Simulation summary

Calculations on a Si vacancy in beta-Si3N4 in P63/m (overall spin moment 1 μB when the defect charge is -1, 0 μB when it is -2) with DD-r2SCAN (remark: from an extrapolated curve; such barriers missed their lab check, and real ones can be far lower) yield a classical h⁺ capture barrier (CCD curve crossing, q_initial = -2) of 0.68 eV.
Calculations on Si-site Au in 4H-SiC (at the h site of Si, total magnetic moment 2 μ_B for q = +1 and 3 μ_B for q = 0) with r2SCAN (remark: from an extrapolated curve; such barriers missed their lab check, and real ones can be far lower) yield a classical h⁺ capture barrier (CCD curve crossing, q_initial = 0) of 0.01 eV.
Calculations on a pair made of the H interstitial and the H interstitial in monoclinic HfO2 in P21/c (μ_tot(q = +1) = 1 μB, μ_tot(q = 0) = 0 μB, q = +1 in a metastable atomic configuration) with DD-r2SCAN (remark: one charge is never the lowest (negative U); one vibration describes it poorly; such barriers missed their lab check, and real ones can be far lower) yield a classical barrier for electron capture at charge state +1 (configuration-coordinate diagram) of 0.00 eV.
With HSE06, we obtain for Ga-site Co in hexagonal GaN (overall spin moment 4 μB when the defect charge is 0, 3 μB when it is -1) (remark: such barriers missed their lab check, and real ones can be far lower) a classical barrier for electron capture at charge state 0 (configuration-coordinate diagram) of 0.83 eV, an Eb (Marcus), electron capture, q = 0 of 0.75 eV and a Marcus-theory energy barrier to hole capture, initial charge -1 of 0.45 eV.